First-principles data

At the PBEsol level, a 3-atom Cu cluster on θ-TaN(0001) with a full layer of NH in the sites of the next N (adsorbed without reacting with the surface) (remark: the same calculation in r2SCAN+rVV10 missed its lab check; a lower flat form between the capping groups may have been missed; an idealized termination) shows an energy of the heaped or upright form less the flat-lying form of -2.17 eV.
According to r²SCAN+rVV10, ferroelectric orthorhombic (Pca2_1) Hf₀.₅Zr₀.₅O₂(111) sandwiched between short-circuited Ir(111) electrodes (film thickness 6 cation planes, chemically ordered alloy, face-centered cubic iridium strained in-plane to match the film, atomically sharp interfaces, single-domain state, P measured from cubic fluorite) (remark: this method missed its lab check; includes any change in the interface's bonding) has a Φn(P away from electrode) − Φn(P toward electrode) of -0.14 eV, a ferroelectric modulation of the electron barrier height after scaling to a thick film (polarisation away from minus towards the electrode) of -0.13 eV and an effective electrode screening length (λ_eff) of -0.018 Å.